Task: estimate the DFT-PBEsol result for Al1 In2 O6 Sc1 [#146] (remark: doubtful).
Answer: orientationally averaged effective hole mass (harmonic average) 2.436 m_e

Q: What does DFT-PBE give for a neutral Te vacancy in Zn2SeTe [P3m1] (36-atom cell, from the pure elements)?
A: The formation enthalpy is 2.63 eV.